First-principles data

elemental silicon (Si), As_Si–Nᵢ complex, charge +1, spin 1/2, about C1 symmetry, nucleus: Si with 1 N at 1.74 Å and 3 Si at 2.29 to 2.63 Å, with the most spin
functional: HSE06
remark: this charge is never the stable one; the isotropic part lacks core polarization
principal ²⁹Si hyperfine value (smallest in size): -126 MHz
principal ²⁹Si hyperfine value (middle in size): -127 MHz
principal ²⁹Si hyperfine value (largest in size): -276 MHz